{"formula": "Cd2Hg3Zn2Te7", "sg": "Cm", "case": "neutral Te vacancy (site 3 of 7), 42-atom cell", "xc": "DFT-LDA", "calculated gap between filled and empty levels [eV]": 0.000}
{"formula": "LaP2Sb", "sg": "Cm", "xc": "hybrid DFT (HSE06)", "calculated gap between filled and empty levels [eV]": 0.000}
{"formula": "Ga8RhSe7", "sg": "C2/m", "case": "closely spaced impurity pair", "xc": "WC", "calculated gap between filled and empty levels [eV]": 0.000}
{"formula": "BaBiO3", "sg": "R3", "case": "Se dopant on a Bi site (site 2 of 2), 1 of 8 replaced", "xc": "r2SCAN+D3(BJ)-ATM", "calculated gap between filled and empty levels [eV]": 0.453}
{"formula": "Cs2TlTiCl6", "sg": "R-3", "xc": "r2SCAN50", "calculated gap between filled and empty levels [eV]": 6.771, "largest spin moment on one atom [μB]": 0.904}
{"formula": "Ba4Bi3KO", "sg": "Fmmm", "case": "Eu dopant on a Ba site, 1 of 16 replaced", "xc": "CAM-B3LYP", "calculated gap between filled and empty levels [eV]": 3.758, "net spin moment of the cell [μB]": 7, "largest spin moment on one atom [μB]": 6.819}
{"formula": "PbSe2", "sg": "I4/mcm", "xc": "hybrid DFT (HSE06)", "calculated gap between filled and empty levels [eV]": 0.171}
{"formula": "Al5As3InN3", "sg": "Cm", "xc": "DFT (r2SCAN)", "calculated gap between filled and empty levels [eV]": 0.134}
{"formula": "HfK2Se4Sn", "sg": "P2/m", "case": "Ga dopant on a Sn site, 1 of 4 replaced", "xc": "DFT (r2SCAN)", "calculated gap between filled and empty levels [eV]": 0.000}
{"formula": "AlCoMn2", "sg": "F-43m", "case": "Ga dopant on a Co site, 1 of 8 replaced", "xc": "hybrid DFT (HSE06)", "remark": "doubtful: the moment doesn't fit the electron count, so bands are partly filled on this k-mesh", "calculated gap between filled and empty levels [eV]": 0.000, "net spin moment of the cell [μB]": 68.75, "largest spin moment on one atom [μB]": 3.929}
{"formula": "Cd2SnO4", "sg": "Pbam", "case": "Co substituting for Sn, 1 in 4", "xc": "GAM", "calculated gap between filled and empty levels [eV]": 0.000}
{"formula": "InAl3As2Sb2", "sg": "Cmm2", "case": "neutral Sb-on-In antisite, 32-atom cell", "xc": "DFT (PBEsol)", "calculated gap between filled and empty levels [eV]": 0.073}